| crystal | symmetry | case | theory | remark | result |
|---|---|---|---|---|---|
| amorphous In-Ga mixed oxide with a molar In-to-Ga ratio of 1:1 | - | O atom (bonded to 1 In and 2 Ga; to 2 In and 2 Ga without the defect; 3.07 Å from the defect) at interstitial H (charge -1; as H on metal; nearest metals Ga at 1.5 Å, In at 2.3 Å, Ga at 3.2 Å, In at 3.3 Å and Ga at 3.3 Å) | r²SCAN | not checked against measurements; a learned potential made the glass; usually not the lowest form at this charge; without the cell's charged background, about 0.2 eV higher per unit of positive charge; with the core hole its sign may differ | O 1s binding energy shift in the initial-state approximation, relative to the O mean in the pristine film 0.50 eV; change in the atom's initial-state O 1s binding energy on introducing the defect 0.03 eV |
| bare Cu(111) | - | one impact of a neutral 50 eV Ar atom, incident along the normal, on a line that passes 1.39 Å from Cu at the top and 1.43 Å from Cu at the top, slab at 0 K, at the moment of the greatest force on the projectile | RPBE on r2SCAN geometries | not checked against measurements; one trajectory, not a mean | relative potential energy (reference: substrate at rest, projectile far from the surface) 24.03 eV |
| TiAl3 | I4/mmm | S_i, most stable site, S next to 2 Ti and 4 Al, S taken from S2 gas | PBEsol on rescaled r2SCAN geometries | not checked against measurements | solution energy E_sol excluding zero-point energy 0.84 eV; zero-point-corrected dissolution energy (zero-point term from r²SCAN) 0.88 eV |
| amorphous In2O3 | - | In atom (neighbours O at 2.08, 2.14, 2.26, 2.29 and 2.32 Å; H at 1.85 Å; nearest metal In at 3.04 Å; 1.85 Å from the defect) at an O vacancy holding one H (charge -1; as H on metal; the missing O was bonded to 4 In; nearest metals In at 1.9 Å, In at 2.2 Å, In at 2.4 Å, In at 2.4 Å and In at 3.4 Å) | LAK ΔSCF on r2SCAN geometries | not checked against measurements; a learned potential made the glass; it may ionize in a larger cell; metals trap two of the electrons, and in HSE06 such forms are almost never as stable as charge +1; includes a lasting rearrangement of the glass; without the cell's charged background, about 0.2 eV higher per unit of positive charge | In 3d XPS binding energy shift vs. the mean over In atoms in the defect-free film -0.30 eV |
| surface reaction HCOOH(ads) → HCO(ads) + OH(ads) on CO-covered Mo(321) (9.0 CO per nm²) | - | 1.11 nm² cell | optB88-vdW//rev-vdW-DF2 | the same calculation in rev-vdW-DF2 missed its lab check on clean surfaces' barriers; the layer rearranges into a higher form than its reference, and a lower one may exist; the layer has a lower arrangement that the search missed; the barrier may be too high, as the path starts above the reactants' lowest state; the search may have missed a lower arrangement of the layer | reverse E_a relative to isolated adsorbed products 1.50 eV |
| GaAs | F-43m | Se on As's site at the Ga core of the 90° Shockley partial, Burgers vector 1/6⟨112⟩, line along ⟨110⟩, glide plane (111), core structure: glide set, with the double-period reconstruction, one defect per 16.0 Å of line | r²SCAN | - | distance between Se and its closest neighboring atom at the core, charge +1 2.51 Å; Loewdin partial charge of the selenium atom at the dislocation core, for overall defect charge +1 -0.02 e; distance of the lowest-energy site from the dislocation core centre, charge state +1 0.8 Å; percentage excess in Voronoi volume, in the pristine core, at its preferred site in charge state +1 2.0 % |
| V diffusion in bulk hcp Ru | - | - | RPBE | the same calculation in r2SCAN missed its lab check | relative energy of substitutional V, referenced to the most stable V state there 0.00 eV; substitutional vanadium–ruthenium vacancy pair energy relative to the most stable vanadium state there 2.64 eV |
| the gas-phase dissociation NbCl4(NHtBu)⁻ → NbCl4⁻ + NHtBu | - | - | ωB97M-V//ωB97X-D3(BJ) | not checked against measurements | fragmentation energy at 0 K 2.84 eV |
| h-BN-like bulk Al0.67Sc0.33N (layers kept flat) with 2.08% cation-site Hf and 2.08% anion-site C substitution | - | stress-free, one quasi-random Al31Sc16HfCN47 cell | r2SCAN+rVV10 | not checked against measurements | unit-cell dimension a 3.440 Å; lattice constant c 4.304 Å |
| (0001)-oriented hexagonal La2O3 with a hydroxylated surface carrying 10.0 OH sites per nm² | - | Si atom (in Cl2HSi; bonded to H and 2 Cl, and to O of the surface) of reacted SiHCl3 (split into Cl2HSi (on O) and Cl (on La)), coverage 0.83 per nm² | r2SCAN on r2SCAN+rVV10 geometries | one of several forms of this termination; the surface is metastable, as it has a lower form; other products may be lower; a little less sure, as it converged slowly | q_Bader(Si) with the core hole (hole charge included) 2.50 e; number of electrons gained by the adsorbate on core-hole formation from Bader analysis, which overestimates the charge transfer 0.33 |
| SiO2 on pseudomorphic Si0.5Ge0.5(001) with the in-plane lattice constant of Si | - | Si dangling bond (backed by two Si and one Ge, a centre of the Pb family) near the interface, 0.9 Å into the Si0.5Ge0.5 from interface 1, total charge +1, reaction: Si-H → bare Si + H in a nearby bond | HSE | one path at one site in one model; the products have a lower arrangement; this method missed its lab check | final-state energy relative to the neutral passivated site and a hole at the Si0.5Ge0.5 valence-band maximum 2.25 eV |
| amorphous In-Zn oxide (In:Zn = 1:5) | - | O atom (bonded to 1 In and 3 Zn; 2.85 Å from the defect) at interstitial H (charge -1; as H on metal; nearest metals Zn at 1.6 Å, Zn at 1.7 Å, Zn at 2.9 Å, Zn at 3.2 Å and Zn at 3.2 Å) | LAK on r2SCAN geometries | such values missed their lab check; a learned potential made the glass; usually not the lowest form at this charge; includes a lasting rearrangement of the glass | C_Q(¹⁷O) -2.05 MHz |
| GaN | - | (Ca_Ga + As_N) complex, charge +2, spin 1/2, about C1 symmetry, nucleus: Ga with 3 N at 1.90 to 1.94 Å and 1 As at 2.38 Å, 2.38 Å from the atom with the most spin | r2SCAN on HSE06 geometries | - | C_Q(⁶⁹Ga) 31.1 MHz; atomic spin population (Voronoi partitioning) 0.039 electrons |
| β-Ga2O3 | - | (Be_Ga + Al_Ga) complex, charge +1, spin 1, on the Ga site with 4 O at a mean 1.84 Å and the Ga site with 6 O at a mean 2.00 Å, about C1 symmetry, nucleus: Ga with 6 O at 1.92 to 2.16 Å, 2.16 Å from the atom with the most spin | HSE | the isotropic part lacks core polarization | ⁶⁹Ga isotropic hyperfine coupling -18.7 MHz; ⁶⁹Ga anisotropic hyperfine parameter b (A∥ = a + 2b) -0.40 MHz |
| amorphous In-Zn oxide (In:Zn = 1:3) | - | O atom (bonded to 1 In and 3 Zn at 1.95 to 2.28 Å) (the higher in coupling of 2 such), defect-free, quenched sample 5 | HSE06 on r2SCAN geometries | such values missed their lab check; a learned potential made the glass | C_Q(¹⁷O) 3.15 MHz |
| BP (F-43m) with Te on 3.12% of the P sites (1.3×10²¹ cm⁻³) | - | periodic array of neutral dopants, at the undoped r2SCAN lattice, no spin-orbit coupling | TASK on r2SCAN geometries | not checked against measurements | host-core-aligned shift of the valence band maximum (VBM) with doping -0.046 eV; Bloch character retained by the valence band edge 99 %; Te character of the VBM 2.4 %; doping-induced conduction band edge shift (aligned at the host cores) -0.103 eV; remaining spectral weight at the bottom of the conduction band 99 %; Te contribution to the conduction band minimum 4.8 % |